Computed values

When an In atom (with a share of the trapped electrons; neighbours O at 2.15, 2.23 and 2.40 Å; nearest metal Zn at 2.63 Å; 3.1 Å from the defect) at interstitial H (charge -1; as a hydroxyl; nearest metals Zn at 2.4 Å, Zn at 2.5 Å, Zn at 2.6 Å, In at 3.1 Å and Ga at 3.3 Å) in reduced-density amorphous InGaZnO4 (ρ = 5.24 g cm⁻³) is calculated with r²SCAN (remark: such values missed their lab check, which had only other elements; a learned potential made the glass; metals trap two of the electrons, and in HSE06 such forms are almost never as stable as charge +1; includes a lasting rearrangement of the glass; the sign means little, as η is near 1), the ¹¹⁵In NMR quadrupolar coupling parameter C_Q is -346 MHz and the asymmetry parameter of the nuclear quadrupole interaction is 0.95.
We ran RPBE//rev-vdW-DF2 on SiClCH3* → SiCH3* + Cl* on the Si-terminated NiSi2(111) surface and found that its activation energy from the adsorbed reactant is 0.24 eV.
When a Tc-for-Si substitution (Tc(Si)) in 4H-silicon carbide in P6_3mc, no. 186 (ground-state structure at each charge state q) is calculated with DD-r2SCAN (remark: not checked against measurements), the V_rel (q = 0) is 6.2 Å^3, the slope of the defect formation energy versus biaxial strain in the (001) plane (tensile positive) for charge state 0 is -193 meV/%, the strain derivative of the defect formation energy for uniaxial stress along [100] (tensile strain positive), charge state 0, minimum over defect orientations is -84 meV/% and the strain derivative of the defect formation energy for uniaxial stress along [100] (tensile strain positive), charge state 0, maximum over defect orientations is -63 meV/%.
When the removal of one surface atom as H2O(g) on rearranged form of amorphous Al2O3 with F, after adsorbing 1.8 HF per nm² (1.11 nm² cell) is calculated with RPBE//r2SCAN+rVV10 (remark: not checked against measurements; a rebuilt layer, which a real surface needn't reach; an upper bound; one patch of a glass that a learned potential made), the energy required for removal at the least strongly held site found, any ligands being taken from the surface is 0.95 eV.
When Gd-doped tetragonal (P42/nmc) Hf0.5Zr0.5O2 with Gd on 6.25% of cation sites and compensating vacancies on 1.56% of O sites (-3% biaxial strain relative to the polar phase's (001) plane, lowest-energy orientation for this phase, one Hf15Zr15Gd2O63 SQS cell) is calculated with r2SCAN+rVV10, the Gd effective coordination number is 7.8, the mean bond distance of Gd to its bonded neighbours is 2.329 Å, the Hf effective coordination number is 6.4, the mean bond distance of Hf to its bonded neighbours is 2.110 Å, the Zr effective coordination number is 6.9 and the mean bond distance of Zr to its bonded neighbours is 2.147 Å.
When Li2AuGa in F-43m, no. 216 (at the r2SCAN equilibrium geometry) is calculated with HSE06 + Boltzmann transport with a constant mean free path (remark: the same calculation in r2SCAN missed its lab check), the apparent charge-carrier density from the modulus of the mean Hall constant at 295 K is 11.3 ×10²² cm⁻³ and the Hall mobility at 295 K divided by the mean free path in nm is 0.624 cm²/(V s).
We ran r²SCAN on phosphorus segregated at the Mo(110)∥TiN(001) coincidence interface (A = 0.84 nm² per solute, coincidence lattice of 12:10 surface meshes, azimuthal rotation 26.2°, TiN strained by -1.9% and -4.1%) (remark: not checked against measurements; an idealized interface, with no sites tried inside the TiN) and found that its E_seg,min (from a bulk Mo substitutional site, negative if bound) is -2.97 eV.
When a Fe-for-In substitution (Fe(In)) in bixbyite indium oxide (charge 0, spin 5/2, on the In site with 6 O at a mean 2.19 Å, about C2 symmetry, nucleus: In with 6 O at 2.12 to 2.24 Å, 3.35 Å from the atom with the most spin, mean of 2 alike) is calculated with r2SCAN on HSE06 geometries, the local spin population from Voronoi analysis is 0.001 electrons.
When W(F) Σ3 (111)/[1-10] symmetric tilt grain boundary, bcc W host with F at the boundary (solute concentration at the boundary of 1 atom/0.70 nm²) is calculated with RPBE (remark: only its sign in r2SCAN was checked against measurements), the effect of solute on work of separation, per solute atom, Rice-Wang (positive = cohesion-enhancing, negative = embrittling), ground-state solute site on either fracture surface is -4.12 eV.
We ran DD-r2SCAN on an Y-for-Al substitution neighboring the Al vacancy (Y(Al)–V(Al)) in aluminum nitride (total magnetic moment 2 μB for q = -1 and 1 μB for q = -2, metastable configuration at q = -2) (remark: such values missed their lab check) and found that its vertical luminescence energy for conduction-band electron capture, initial defect charge -1 is 2.80 eV, its E_opt (vertical), electron photoionization to the conduction band from charge -2 is 4.48 eV, its vertical emission energy for recombination of a valence band hole with the defect in charge state -2 is 2.17 eV and its Franck-Condon photoionization energy for hole release from charge -1 is 3.84 eV.
When the gas-phase dissociative ionization e⁻ + HfCpF → HfCp + F⁺ + 2 e⁻ is calculated with r2SCAN-D4//ωB97X-D3(BJ) (remark: not checked against measurements), the thermochemical onset at 0 K is 24.55 eV.
We ran ωB97M-V/SMD//B3LYP-D4 on the first transition state in the aqueous cleavage of the Si-C bond of Si(OH)3-CH2SiH3 (a cluster model of SiC or SiCO) by F⁻ (1 further explicit water, etchant at 1 mol/L, associative path; at this point: Si-F forms) and found that its Wiberg bond index of the Si–C bond to the leaving group is 0.75, its IAO charge on the central Si atom is 1.82 e, its partial charge on the leaving carbon from intrinsic atomic orbital analysis is -1.12 e and its Wiberg bond order (WBO) of the forming silicon–fluorine bond is 0.21.
We ran GGA-PBEsol on 6-atom Cu nucleus on Cu(111) (homoepitaxy) (minimum-energy configuration found, non-reacted with the surface) (remark: the same calculation in r2SCAN+rVV10 missed its lab check) and found that its E_b/n relative to isolated adatoms (positive = attractive) is 0.44 eV, its energy required to detach a single atom from the cluster onto the bare surface as an isolated adatom is 0.67 eV, its formation energy per atom relative to the bulk metal is 0.52 eV, its cohesive energy per atom of the adsorbed cluster, including its bonding to the surface, vs. free atoms (positive = bound) is 3.55 eV, its energy cost of dividing into two surface-bound clusters with 4 and 2 atoms is 1.08 eV and its energy cost of dividing into two surface-bound clusters with 3 and 3 atoms is 1.18 eV.
We ran HSE06 on r2SCAN+rVV10 geometries on Pca2₁ HfO2 ((101) film, 0% epitaxial strain) (remark: not checked against measurements) and found that its calculated bandgap is 6.15 eV.
When the gas-phase dissociative electron attachment e⁻ + SeH(OMe) → Se(OMe) + H⁻ is calculated with CCSD(T)//ωB97X-D3(BJ) (remark: not checked against measurements), the thermochemical onset at 0 K is 2.25 eV.
We ran r2SCAN+rVV10 on a free-standing (110) film of 3 cation layers cut from polar orthorhombic (Pca21) Hf0.5Zr0.5O2 (polar axis c, Hf and Zr in alternate planes, bare) (remark: not checked against measurements; it may have no barrier to the lower form; only metastable) and found that its film-center polar displacement along the bulk polar direction divided by the bulk polar displacement is 83 %, its absolute in-plane polar displacement of the cations with respect to the anions at mid-film is 0.249 Å and its magnitude of the cation off-centring relative to the anions, perpendicular to the surface, at the centre of the film is 0.061 Å.
We ran harmonic transition-state theory on optB88-vdW//rev-vdW-DF2 on the surface reaction cyclo[C(CHCH3)CHCHCHCH](ads) → cyclo[C(CCH3)CHCHCHCH](ads) + H(ads) on NiAl(110) with mixed Al/Ni termination (remark: the same calculation in rev-vdW-DF2 missed its lab check on barriers) and found that its base-10 logarithm of the forward reaction rate constant in s⁻¹ at 200 °C is 2.7, its base-10 logarithm of the forward reaction rate constant in s⁻¹ at 300 °C is 4.6, its base-10 logarithm of the forward reaction rate constant in s⁻¹ at 400 °C is 5.9, its log10 of the site-normalized backward rate constant in s⁻¹ at unit coverages, 300 °C is 8.2 and its log10 of the reactive sticking probability at 300 °C is -3.2.
We ran r2SCAN+rVV10 on W(NtBu)2(NMe2)2 adsorbed on Si0.5Ge0.5(100)-(2×1), with one H on each dimer atom (coverage 0.41 per nm², intact) (remark: one random arrangement of the alloy) and found that its energy cost of deforming the surface to its adsorbed geometry is 0.01 eV, its adsorbate contribution to the deformation energy is 0.02 eV, its interaction energy between the distorted adsorbate and distorted surface is -0.74 eV and its nonlocal dispersion component of E_ads is -0.59 eV.
When a Mo atom (in F4Mo; bonded to 4 F, and to Mo of the surface) of reacted MoF6 (split into F4Mo (on Mo) and 2 × F (on Mo)) on uncovered (110) face of molybdenum (adsorbate coverage of 0.89 per nm²) is calculated with PBEsol ΔSCF on r2SCAN+rVV10 geometries (remark: its lab check passed, but had no case like this; other products may be lower; less sure for a transition metal in a compound), the molybdenum 3d5/2 electron binding energy below the Fermi level after calibration against a single experimental peak is 228.90 eV and the Mo 3d5/2 binding energy shift relative to the substrate peak is 1.00 eV.
When a-SiO2/a-InGaZnO4 interface with a nearby oxygen vacancy (1.3 Å into the amorphous InGaZnO4 from interface 1, total charge 0, reaction: the O vacancy + H2 → 2 H on its cations) is calculated with r²SCAN (remark: one path at one site in one model; not checked against measurements), the IS energy referenced to the separated reactants, neutral site and gas-phase H2 is 0.85 eV, the E_TS − E(site⁰) − E(H2, gas) is 1.47 eV and the E_FS relative to neutral site + H2(g) is 0.63 eV.
We ran DFT-LDA on wurtzite Al0.67Sc0.33N co-doped with Zn (4.17% of cation sites) and Hf (4.17% of cation sites) (cell and ions relaxed to zero stress, one Al28Sc16Hf2Zn2N48 SQS cell, single ferroelectric domain) (remark: the same calculation in r2SCAN+rVV10 missed its lab check) and found that its piezoelectric charge coefficient (d33) is 50.9 pm/V, its piezoelectric charge coefficient (d31) is -17.9 pm/V, its piezoelectric charge coefficient (d15) is -2.5 pm/V and its thin-film piezoelectric coefficient d33,f along c, substrate-clamped is 19.36 pm/V.
We ran BEEF-vdW on rescaled rev-vdW-DF2 geometries on a single Pt_Si defect 4.2 Å beneath the Si-terminated TaSi2(10-12) surface (remark: the same calculation in rev-vdW-DF2 missed its lab check on pure metals) and found that its E_f(Pt_Si) with respect to solid Pt and Si is 1.03 eV.
When the Σ83 (735)[11-2] symmetric tilt grain boundary in CsCl-type RhAl is calculated with GGA-PBEsol (remark: not checked against measurements), the grain boundary formation energy is 1.556 J/m².
When HfCl4 adsorbed on a full inhibitor layer of trimethoxy(propyl)silane (bound by Si(nPr)(OMe)3 + H* → SiC5H13O2* + CH4O; 2.8 per nm²), less one molecule per cell, on a-SiO2 with an OH site density of 4.1 sites/nm² (1.45 nm² slab cell, gas phase at 10 Pa) is calculated with transition-state theory on r2SCAN+rVV10 (remark: not checked against measurements; one patch of a glass that a learned potential made; the slab has a lower form; with estimated vibrations), the log10 of the fractional coverage of physisorbed or chemisorbed intact molecules in equilibrium with the gas at 250 °C, not counting reactions is -1.2.
When Ga on C's site in C in Fd-3m (net spin 2 μB at charge +1 and 1 μB at charge 0) is calculated with HSE (remark: the carrier changes its orbital on the way; such barriers missed their lab check, and real ones can be far lower), the classical barrier to hole trapping by the defect in charge state 0, from configuration-coordinate curves is 0.01 eV and the non-radiative hole-capture barrier by Marcus theory, starting from charge state 0 is 0.02 eV.
When a two-atom system of uncharged Ti and Xe in free space (lowest-lying state found, unrestricted orbitals) is calculated with scalar-relativistic MP2 (remark: less sure, as one determinant describes the pair poorly; unlike r2SCAN's), the twice the total spin projection (2S_z) at 2 Å is 2.
We ran HSE on Ga0.75Sc0.25N (wurtzite), In content 8.33% of cation sites (cell and ions relaxed to zero stress, one Ga32Sc12In4N48 SQS cell, single ferroelectric domain) (remark: not checked against measurements) and found that its second-order elastic constant C11 is 295 GPa, its second-order elastic constant C12 is 135 GPa, its second-order elastic constant C13 is 116 GPa, its second-order elastic constant C33 is 263 GPa and its second-order elastic constant C44 is 80 GPa.
We ran r2SCAN+rVV10 on a free-standing (110) film of 8 cation layers cut from monoclinic (P21/c) ZrO2 (with 3 × (O added as a peroxide) on each face per 39 Å² cell) (remark: not checked against measurements) and found that its average bond distance in metal layer 1 counting inward from the surface (mean of top and bottom) is 2.110 Å, its average bond distance in metal layer 2 counting inward from the surface (mean of top and bottom) is 2.171 Å, its average bond distance in metal layer 3 counting inward from the surface (mean of top and bottom) is 2.142 Å and its average bond distance in metal layer 4 counting inward from the surface (mean of top and bottom) is 2.142 Å.
When bond scission in a free Hf(OH)4 molecule to form Hf(OH)3 and OH is calculated with ωB97M-V//ωB97X-D3(BJ) (remark: not checked against measurements), the BDE(0 K) is 5.66 eV.
We ran DFT-LDA on wurtzite AlN with Zn on 16.7% of the cation sites and Si on 16.7% of the cation sites (stress-free, one quasi-random Al32Zn8Si8N48 cell, single domain) (remark: not checked against measurements) and found that its piezoelectric coefficient e33 is 1.33 C/m2, its piezoelectric coefficient e31 is -0.59 C/m2, its piezoelectric coefficient e15 is -0.36 C/m2 and its e31,f is -0.97 C/m2.
When GaN (P63mc) with Ge on 2.78% of the Ga sites (1.2×10²¹ cm⁻³) (periodic array of neutral dopants, at the undoped r2SCAN lattice, no spin-orbit coupling) is calculated with HSE06 on r2SCAN geometries (remark: this method missed its lab check), the increase in the optical gap ΔE_g,opt (undoped host, rigid bands, equal electron density) is 1.528 eV, the optical effective mass of the undoped host in the rigid-band approximation at the same electron concentration is 0.446 m0 and the unscreened plasma frequency ħω_p (rigid-band model of the undoped host, same electron density) is 1.94 eV.
We ran r²SCAN on an ordered alloy with Pb on 1 of 16 Ge sites in germanium in Fd-3m, no. 227 (Ge15Pb (F-43m), uncharged cell, stretched in the [111] direction with all other strains free to relax) and found that its bond length d of the most stretched Ge–Ge pair at a tensile strain of 12.5% is 2.798 Å, its bond length d of the most stretched Ge–Ge pair at a tensile strain of 15% is 2.889 Å, its bond length d of the most stretched Ge–Ge pair at a tensile strain of 16.5% is 2.959 Å, its bond length d of the most stretched Ge–Ge pair at a tensile strain of 17.5% is 3.015 Å, its bond length d of the most stretched Ge–Ge pair at a tensile strain of 18.8% is 3.076 Å and its bond length d of the most stretched Ge–Ge pair at a tensile strain of 20% is 3.175 Å.